DFT results

Y2Ni2Sn [Immm] (r2SCAN structure, axes a < b < c) was studied in LAK + Boltzmann transport with a constant relaxation time (remark: the same calculation in r2SCAN missed its lab check on Hall coefficients for a constant mean free path; a component's sign depends on the scattering that is assumed), where its ordinary R$_{H}$ at 295 K (H ∥ a, low-field limit, negative if electron-like) equals -4.21 ×10⁻¹⁰ m³/C, its initial slope dρ_H/dB of the ordinary Hall resistivity for B ∥ b at 295 K (negative if electron-like) equals -3.35 ×10⁻¹⁰ m³/C, its ordinary weak-field Hall coefficient at 295 K with the field along the c axis (negative for electron-like carriers) equals -0.289 ×10⁻¹⁰ m³/C and its directionally averaged low-field Hall coefficient R$_{0}$ at T = 295 K equals -2.62 ×10⁻¹⁰ m³/C.
The reaction B-N + NH3 → B-NH2 + H-N of one molecule with one B-N bond in amorphous sp²-bonded BN (at one 1.46 Å bond picked as typical, with the attacked B bonded to 3 N, and the leaving N to 3 B at angles of 106° and 128° to the bond) was studied in PBE0-D3(BJ) on r2SCAN+rVV10 geometries (remark: the glass is a bond-switching model; the molecule is no longer intact at the start), where its calculated zone-center band gap of the supercell with the intact molecule next to the reaction site equals 4.04 eV.
An In atom (bonded to 6 O; 3.62 Å from the defect) at an O vacancy holding one H (charge +1; as H on metal; the missing O was bonded to 3 In; nearest metals In at 1.6 Å, In at 2.2 Å, In at 2.4 Å, In at 3.1 Å and In at 3.8 Å) in amorphous In2O3 was studied in HSE06 on r2SCAN geometries (remark: such values missed their lab check, which had only other elements; a learned potential made the glass; includes a lasting rearrangement of the glass), where its ¹¹⁵In C_Q equals 212 MHz.
Ta_Mo in free-standing monolayer 2H-MoS$_{2}$ was studied in HSE06 (remark: a lower bound, as the guest's own compounds aren't counted; not checked against measurements), where its formation energy in charge state 0, Mo-rich conditions, with Ta in equilibrium with bcc Ta equals -0.32 eV and its formation energy in charge state 0, S-rich conditions, with Ta in equilibrium with bcc Ta equals -3.24 eV.
layered hexagonal AlN (layers constrained to be planar) with 41.7% of the cations replaced by Sc atoms that fill adjacent basal planes one after another (Al$_{28}$Sc$_{20}$N$_{48}$ cell at its equilibrium lattice parameters) was studied in PBEsol, where its a-axis length equals 3.506 Å and its lattice constant c equals 4.226 Å.
C2H4 adsorbed on bare NiAl(110) (coverage 1.08 per nm², intact) was studied in r2SCAN+rVV10, where its surface deformation energy equals 0.35 eV, its adsorbate strain energy (distortion/interaction analysis) equals 0.68 eV, its E$_{int}$ between the deformed adsorbate and surface equals -1.66 eV, its non-local dispersion part of the adsorption energy equals -0.23 eV, its adsorption ΔZPE equals 0.05 eV and its largest harmonic wavenumber of the adsorbed species equals 3182 cm-1.
Within ωB97X-D3(BJ), gaseous Ti(OiPr)4⁻ (doublet, anion of: tetraisopropoxotitanium (TTIP)) is found to have a q$_{Hirshfeld}$(Ti) of 0.49 e, a least positive Hirshfeld charge on one isopropoxo ligand of -0.40 e, a most positive Hirshfeld charge on one isopropoxo ligand of -0.36 e, a Hirshfeld spin on Ti of 0.89, a lowest Hirshfeld spin population on one isopropoxo ligand of 0.02 and a highest Hirshfeld spin population on one isopropoxo ligand of 0.04.
wurtzite GaN containing 8.33 at.% indium relative to total cations (single-domain (0001) epitaxial film, +2% biaxial strain, alloy modeled by one Ga$_{44}$In$_{4}$N$_{48}$ SQS) was studied in LDA (remark: the same calculation in r2SCAN+rVV10 missed its lab check), where its substrate-clamped piezoelectric constant d$_{33}$,f in the out-of-plane direction equals 3.16 pm/V.
Within r2SCAN+rVV10, a free-standing (101) film of 6 cation layers cut from polar orthorhombic (Pca21) Hf0.5Zr0.5O2 (polar axis c, Hf and Zr in alternate planes, with 1 × (OH⁻ added on the positive face and H⁺ added on the negative face) per 37 Å² cell) (remark: the same calculation in HSE06 missed its lab check; sensitive to the arrangement of H; the k-mesh can miss a band edge) is found to have an ionization energy from the bulk VBM at the positive polar surface of 6.29 eV and a bulk-referenced ionization potential of the negatively polarized surface of 6.26 eV.
Within rev-vdW-DF2//r2SCAN+rVV10, the reaction O-[C6H11]* + Ru(EtCp)2 → O-Ru(EtCp)* + [C6H11]EtCp (Ru(EtCp)2 = bis(ethylcyclopentadienyl)ruthenium) at a full inhibitor layer of 3-hexyne (bound by hexyne + H* → C6H11*; 2.7 per nm²) on a-TiO$_{2}$ with a surface OH coverage of 4.1 per nm² (1.46 nm² supercell) (remark: not checked against measurements; a higher saddle may lie on the way; an unconfirmed saddle; one patch of a glass that a learned potential made) is found to have an apparent activation energy relative to the separated reactants of 2.50 eV and an activation energy E$_{a}$ referenced to the adsorbed state of 3.08 eV.
Within PBEsol, polar orthorhombic (space group No. 29) ZrO$_{2}$ co-substituted with Al (3.12% of cation sites) and Y (3.12% of cation sites) plus compensating O-site vacancies (1.56% of O sites) (cell and ions relaxed to zero stress, single Zr$_{30}$AlYO$_{63}$ SQS cell, single-domain state, 1 along the long axis, 3 along P measured from the fluorite phase) (remark: not checked against measurements) is found to have a piezo coefficient d33 of -2.6 pm/V, a piezo coefficient d31 of -2.9 pm/V, a piezo coefficient d32 of -2.8 pm/V, a piezo coefficient d15 of -2.9 pm/V, a piezo coefficient d24 of 11.6 pm/V and a d33,f (clamped film, along c) of -4.32 pm/V.
The etch step *W + *Cl → WCl(g) (the W is an adatom, and takes Cl from the terrace) on W(110) with 0.9 Cl per nm² on its terrace (1.13 nm² cell) was studied in r2SCAN+rVV10 (remark: the open-shell product is less sure), where its zero-point energy correction to the reaction energy, products separated equals -0.04 eV.
Within r2SCAN-D4//ωB97X-D3(BJ), gaseous BBr (name: boron monobromide) is found to have an IP_ad of 9.31 eV.
a parallel bilayer of HfS2 with its upper layer shifted 7/12 of the cell's long diagonal from AbC CaB stacking (sites lettered from the bottom, anions in capitals, AbC AbC is at 1/3) was studied in r2SCAN+rVV10 (remark: not checked against measurements), where its interlayer sliding energy measured from the AbC AbC registry equals 23.36 meV per unit cell and its vertical separation between the closest atomic planes of neighboring layers equals 3.180 Å.
A Nb vacancy (VNb) in triniobium aluminide [No. 223] was studied in r2SCAN + defect scattering theory (remark: not checked against measurements; the lattice has imaginary phonons in one or more functionals; may not be converged with the cell's size), where its Δρ$_{0}$/c in the dilute limit equals 21.6 μΩ cm per at.%.
Na at an interstitial site ($\mathrm{Na_{i}}$) in gallium(III) antimonide-I (using elemental reference phases for the atomic chemical potentials) was studied in r2SCAN+rVV10 with HSE06 band edges (remark: an unsure finite-size correction; a lower state may be missing; not checked against measurements), where its formation energy ΔE$_{f}$ with the Fermi level at the center of the bandgap equals 0.04 eV and its favoured charge state with the Fermi energy at the middle of the band gap equals 1 e.
Within PBE0-D3(BJ)/SMD//B3LYP-D4, the reaction in water in which HO$_{2}$⁻ oxidizes the Ge-H bond of Ge(SiH$_{3}$)$_{3}$-H (a molecular model of SiGe) (extra explicit H2O: 3, etchant: 1 mol/L, mechanism: one-step oxidation) (remark: this method missed its lab check) is found to have a Gibbs free energy of the reactant complex relative to the separated reactants at 25 °C of 28.9 kJ mol⁻¹, a ΔG$_{TS}$ vs. isolated reactants (Ge–O + H–O formation, Ge–H + O–O scission, T = 25 °C) of 101.2 kJ mol⁻¹ and a Gibbs free energy change from the separated reactants to the product complex at 25 °C of -328.7 kJ mol⁻¹.
Within scalar-relativistic r2SCAN, the isolated neutral B–Re diatomic system (lowest state found, φ defined by V(r) = (Z_1Z_2e²/4πε_0r)φ(r)) (remark: not checked against measurements) is found to have a screening function χ at an internuclear separation of 0.5 Å of 0.0539 and a screening function χ at an internuclear separation of 0.6 Å of 0.0362.
Within r2SCAN+rVV10, GeCl$_{4}$ adsorbed on the α-cristobalite SiO$_{2}$ (101) surface with 2.4 OSiMe3 nm⁻² and 2.4 OH nm⁻² (intact molecule, surface coverage 0.61 nm^-2) (remark: distant slab atoms move, so it may depend on the cell's size; one of several forms of this termination) is found to have a surface deformation energy of 0.09 eV, an adsorbate strain energy (distortion/interaction analysis) of 0.01 eV, an E$_{int}$ between the deformed adsorbate and surface of -0.49 eV, a non-local dispersion part of the adsorption energy of -0.34 eV, an adsorption ΔZPE of 0.01 eV and a largest harmonic wavenumber of the adsorbed species of 449 cm-1.
the H-transfer step from adsorbed Mo(CH$_{2}$CHCHCH$_{2}$)$_{3}$ to the Mo(110) surface, Mo(CH$_{2}$CHCHCH$_{2}$)$_{3}$* → Mo(CH$_{2}$CHCHCH$_{2}$)$_{2}$(CH$_{2}$CHCHCH)* + H* was studied in r2SCAN+rVV10//rev-vdW-DF2 (remark: the same calculation in rev-vdW-DF2 missed its lab check; the barrier may be far too high, as the path may not begin at the reactant's lowest pose), where its activation energy (E$_{a}$) relative to the adsorbed reactant state equals 4.09 eV and its E$_{TS}$ relative to the gas-phase reactant equals -2.84 eV.
Within rev-vdW-DF2, the reaction 1/2 [RhCl(PF3)2]2(g) + 1/2 HCHO(g) → Rh(s) + 2 PF3(g) + 1/2 CO(g) + HCl(g) (remark: this method missed its lab check, putting depositions too far uphill) is found to have a reaction energy (electronic) of 1.26 eV, a free energy of reaction, ΔG$_{r}$, at 200 °C and a partial pressure of 1 bar for each gas of -0.80 eV, a free energy of reaction, ΔG$_{r}$, at 300 °C and a partial pressure of 1 bar for each gas of -1.18 eV and a free energy of reaction, ΔG$_{r}$, at 400 °C and a partial pressure of 1 bar for each gas of -1.56 eV.
A C atom (bonded to O and Ru, and to 3 Ru of the surface; one of 3 alike) of intact adsorbed tricarbonyl(1,3-cyclohexadiene)ruthenium on Ru(0001), with a quarter layer of O in hcp hollows (2×2) (coverage 0.99 per nm²) was studied in RPBE ΔSCF on r2SCAN+rVV10 geometries (remark: not checked against measurements), where its core-level C 1s binding-energy shift (relative to C bonded to O and Ru in gaseous Ru(chd)(CO)3, after adding the adsorbate-free surface's work function) equals -2.23 eV.
Within PBEsol, polar orthorhombic (Pca21) Hf$_{0.5}$Zr$_{0.5}$O$_{2}$ with Te on 6.25% of the cation sites (no applied stress, Hf$_{15}$Zr$_{15}$Te$_{2}$O$_{64}$ quasirandom supercell (one configuration), homogeneous reversal via polar-spacer layer interchange) (remark: the same calculation in r2SCAN+rVV10 missed its lab check; another path to the same state is lower; real films switch at far lower fields) is found to have an E$_{c}$ (intrinsic, max. path slope, forward) of 16.1 MV/cm and a backward intrinsic coercive field (maximum-slope estimate from the switching path) of 14.9 MV/cm.
gaseous FeCl2(CO)3 (name: tricarbonyldichloroiron) was studied in B2GP-PLYP-D3(BJ)//ωB97X-D3(BJ) (remark: a ground state's spin is unsure), where its electronic energy of the S = 1 state relative to the S = 2 state equals 0.27 eV and its E(singlet) − E(quintet) equals 0.31 eV.
Within PBEsol + transition-state theory with r2SCAN vibrations, an Al vacancy (VAl) in Al$_{3}$Y [No. 194] (remark: the same calculation in r2SCAN missed its lab check on diffusion in compounds) is found to have a lg D of the migrating defect in the [001] direction (c axis), D in cm² s⁻¹, 300 °C of -9.1.
A defect pair of a Mg vacancy and an O vacancy (VMg–VO) in magnesium monoxide [No. 225] (charge 0, atom: Mg with 6 O at 1.98 to 2.12 Å, 4.2 Å from the defect) was studied in r2SCAN, where its ground-state Bader charge of Mg equals 1.66 e and its defect-induced change in the Bader charge on magnesium equals -0.01 e.
the gas-phase reaction La(SH)3 → La(SH)2 + SH was studied in ωB97M(2)//PBE0-D3(BJ) (remark: not checked against measurements), where its reaction enthalpy for bond cleavage at 298 K equals 391.1 kJ mol⁻¹.
Within HSE06-D3(BJ)//r2SCAN+rVV10, a neutral N atom on C's site in H-covered diamond(001)-2×1 (1.01 nm² surface cell) (remark: r2SCAN+rVV10 missed its lab check; a carrier lies partly on the slab's underside) is found to have a segregation energy from the ninth to the sixth atomic layer, negative if favourable of 0.15 eV and a segregation energy from the ninth atomic layer to the top atomic layer, with that site's H gone to the gas as ½ H2 (negative if favourable) of -2.71 eV.
an isolated pair of neutral Xe and Hg atoms (lowest electronic state found, classical scattering by the repulsive part of the potential, by centre-of-mass energy) was studied in scalar-relativistic Hartree-Fock (remark: not checked against measurements), where its σ$_{MT}$(E = 100 eV) equals 6.19 Å², its σ$_{MT}$(E = 300 eV) equals 4.03 Å², its σ$_{MT}$(E = 1000 eV) equals 2.35 Å² and its σ$_{MT}$(E = 3000 eV) equals 1.31 Å².
the isolated neutral Nb–Tl diatomic system (zero of energy at infinitely separated atoms, lowest electronic state obtained) was studied in scalar-relativistic LDA (remark: not checked against measurements), where its pair interaction energy at an interatomic distance of 0.35 Å equals 11068.3 eV, its pair interaction energy at an interatomic distance of 0.4 Å equals 7614.0 eV, its pair interaction energy at an interatomic distance of 0.45 Å equals 5318.6 eV, its pair interaction energy at an interatomic distance of 0.5 Å equals 3797.6 eV, its pair interaction energy at an interatomic distance of 0.6 Å equals 2086.9 eV and its pair interaction energy at an interatomic distance of 0.7 Å equals 1219.8 eV.
An O atom (bonded to 1 Ga and 2 Zn at 1.81 to 1.98 Å) in a-InGaZnO (In:Ga:Zn = 2:1:1) (undefected host, quenched structure no. 3) was studied in r2SCAN with semicore states (remark: such values missed their lab check; a learned potential made the glass; the sign means little, as η is near 1), where its nuclear quadrupole coupling constant C_Q of ¹⁷O equals 4.23 MHz.
gaseous NbMe5 (name: pentamethylniobium) was studied in ωB97M-V//ωB97X-D3(BJ), where its C 2p character of the orbital vacated on vertical ionization equals 63 %, its Nb 4d character of the orbital vacated on vertical ionization equals 24 %, its H 1s character of the orbital vacated on vertical ionization equals 6 %, its C 2s character of the orbital vacated on vertical ionization equals 4 % and its rms radius of the hole orbital for vertical ionization equals 2.0 Å.